We ran SevenNet-l3i5 (machine-learned potential) on Mn₅Fe₂Ni₇ [P4/mmm, no. 123] (biaxial ε∥ = +2.4%, (001) plane) and found that its V/N is 12.2 Å³ per atom.

We ran TPSS on double perovskite Ca₂MgWO₆ (remark: doubtful: it includes the strain energy of another functional's geometry) and found that its formation energy is -2.79 eV per atom.

We ran vdW-DF2 on Rb₂CuTlF₆ [Fm3̄m, no. 225] and found that its calculated electronic band gap is 0.00 eV.

When MgAl2O4 spinel [Fd-3m] (+1.5% uniaxial strain along [111]) is calculated with r2SCAN-L, the median ħω of optical transitions is 13.18 eV.

We ran LAK on BaAl₂ZrO₆ [R32, no. 155] and found that its electron effective mass is 1.39 mₑ.

When TiRu₅Al₄ [P4/mmm, no. 123] (under 5 GPa pressure) is calculated with r²SCAN, the cell length a is 2.988 Å, the c lattice constant is 14.83 Å, the ρ is 8.291 g cm⁻³ and the average nearest-neighbor distance is 2.577 Å.

We ran MACE-MPA-0 (machine-learned potential) on CoNi₃Cu₄ [R3m, no. 160] and found that its formation energy is 0.04 eV per atom.

We ran mTASK on AuInGeSe₂S₂ [C2, no. 5] (remark: doubtful) and found that its orientationally averaged effective hole mass (harmonic average) is 1.504 mₑ.

When Ti8CoZn3 [P4/mmm] (+4.5% shear strain between [110] and [001]) is calculated with AM05, the average DOS within approximately ±0.4 eV of the Fermi level is 0.895 states/eV per atom and the maximum local spin moment is 0.003 μ_B.

When Ta5W4Ru [P4/mmm] is calculated with PBEsol, the single-crystal elastic constant C33 is 432.4 GPa, the single-crystal elastic constant C44 is 86.69 GPa, the Poisson's ratio νH in the Hill approximation is 0.337, the speed of sound (longitudinal, polycrystalline) is 4.739 km/s, the polycrystalline shear wave velocity is 2.348 km/s and the θD from elastic constants is 309.4 K.

We ran r2SCAN+SOC on Cu₆Pb [R3̄m, no. 166] and found that its average DOS within approximately ±0.2 eV of the Fermi level is 0.296 states/eV per atom.

When Nb₂RuTi₃ [P6₃/mmc, no. 194] is calculated with PET-OMat-S (machine-learned potential) (remark: without LO-TO splitting), the highest-frequency Γ mode without LO–TO splitting is 410 cm-1.

When Pd₅Ni [P6̄2m, no. 189] is calculated with HSE06, the total magnetic moment per atom is 0.50 μB/atom.

We ran r²SCAN on YGa [Cmcm] (-1% uniaxial strain along [100]) and found that its largest Ga–ligand distance in the first coordination shell is 2.604 Å and its mean lateral strain ε_lat is 0.276 %.

When U2Nb [P6/mmm] is calculated with PBEsol, the average DOS within approximately ±0.2 eV of the Fermi level is 1.497 states/eV per atom, the average vF is 2.291 10⁵ m/s, the isotropic shear modulus μ (Hill approximation) is 116.0 GPa, the modulus of elasticity (Hill average) is 281.5 GPa, the single-crystal elastic constant C11 is 325.3 GPa and the single-crystal elastic constant C12 is 93.97 GPa.

When CaSbO₃ [C2/m, no. 12] is calculated with PBEsol, the polycrystalline shear wave velocity is 3.159 km/s and the θD from elastic constants is 443.4 K.

We ran SOGGA on Fe9Al2Ga [C2/m] (C2/m order) (remark: doubtful: it includes the strain energy of another functional's geometry) and found that its formation energy is -0.18 eV per atom.

When Cd₃PbSe₄ [Pm3̄m, no. 221] is calculated with LDA, the bulk elastic modulus is 72 GPa.

We ran HSE06+D3 on CO2 [Pbcn] (at 1.5 GPa) and found that its b lattice parameter is 6.130 Å, its c lattice constant is 5.705 Å, its ρ is 1.800 g cm⁻³, its average nearest-neighbor distance is 1.161 Å, its minimum first-shell distance around O is 1.161 Å and its largest O–ligand distance in the first coordination shell is 1.161 Å. When CO2 (solid, Pa-3) at ambient pressure is measured, the density is 1.627 g/cm³ (143 K).

We ran r²SCAN on CoGaGe [Pnma, no. 62] (biaxial ε∥ = -0.75%, (001) plane) and found that its average DOS within approximately ±0.4 eV of the Fermi level is 0.558 states/eV per atom, its strain energy per atom is 0.826 meV/atom and its direction-averaged in-plane stress σip (positive for tension) is -1.267 GPa.

When TiSe₂ [P6₃mc, no. 186] (under 4 GPa pressure) is calculated with rev-vdW-DF2, the average DOS within approximately ±0.2 eV of the Fermi level is 0.354 states/eV per atom and the H − H(R3̄m) is -59.10 meV/atom.

We ran HSE06 on Co2Ir [I4/mcm] (remark: doubtful: it includes the strain energy of another functional's geometry) and found that its formation energy is 0.29 eV per atom.

We ran r²SCAN on NaInGeS₄ [I4̄, no. 82] and found that its electron effective mass is 0.40 mₑ.

We ran r²SCAN on tetragonal La2CoO4 [I4/mmm] and found that its total magnetic moment per atom is 0.36 μB/atom.